Computed values

| formula | space group | case | theory | remark | result |
|---|---|---|---|---|---|
| alpha-quartz silicon(IV) oxide | - | zirconium-copper pair (Zr_Si–Cuᵢ), defect charge 0, electron spin 1/2, point symmetry ~C1 | DD-PBE0 on HSE06 geometries | this charge is never the stable one | net unpaired spin on all copper atoms combined 0.42 electrons; net unpaired spin on all oxygen atoms combined 0.32 electrons; net unpaired spin on all silicon atoms combined 0.01 electrons; net unpaired spin on all zirconium atoms combined 0.25 electrons |
| monoclinic HfO2 | P21/c | Lu on Hf's site next to interstitial Cu, charge +1, spin 1/2, about C1 symmetry | HSE06 | - | net unpaired spin on all copper atoms combined 0.64 electrons; net unpaired spin on all hafnium atoms combined -0.01 electrons; net unpaired spin on all lutetium atoms combined 0.00 electrons; net unpaired spin on all oxygen atoms combined 0.37 electrons |
| hexagonal La2O3 | P-3m1 | Cu on La's site, charge +1, spin 1/2, about C1 symmetry | HSE06 | a lower, rearranged state exists | net unpaired spin on all copper atoms combined 0.00 electrons; net unpaired spin on all lanthanum atoms combined -0.01 electrons; net unpaired spin on all oxygen atoms combined 1.01 electrons |